Computed values

Task: estimate the hybrid DFT (HSE06) result for the (101) surface of Nb5Ga3 (I4/mcm) (9.0 Å film).
Answer: calculated band gap 0.00 eV
In the lab, bulk Nb5Ga3 (tetragonal, I4/mcm) shows a band gap of 0 eV (a metal, no gap).